r²SCAN gives TaPt₇ [P4/mmm] a formation energy of -0.43 eV/atom.
r²SCAN gives Ba₂LaCu₂TaO₉ [P4/mmm] a formation energy of -2.50 eV/atom.
r²SCAN gives AcNiZn [Pnma] a formation energy of -0.27 eV/atom.
r2SCAN+U gives NiAlCrO₄ [Imma] a formation energy of -2.39 eV/atom.
r²SCAN predicts that IrPd3Sb4 [P-3m1] has a formation energy of -0.38 eV/atom.
r²SCAN predicts that PdCuSb₂ [P3̄m1] has a formation energy of -0.21 eV/atom.
HSE gives BaCa₇Mn₁₅BeP₁₆ [P3m1] a formation energy of -0.95 eV/atom.
r²SCAN predicts that Fe₃NiAl₄ [P4/mmm] has a formation energy of -0.33 eV/atom.
r2SCAN+rVV10 gives LaRe₃O₁₂ [P6₃/m] a formation energy of -2.15 eV/atom.
r2SCAN+rVV10 predicts that Ag₂HgSiTe₄ [I4̄] has a formation energy of -0.10 eV/atom.
r2SCAN+rVV10 predicts that TeO₃ (tellurium(VI) oxide) [Im3̄] has a formation energy of -0.99 eV/atom. When TeO3 (R-3c) is measured, the formation enthalpy is -348 kJ/mol (298 K).
r²SCAN gives HfZrSiN₄ [Imma] a formation energy of -1.37 eV/atom.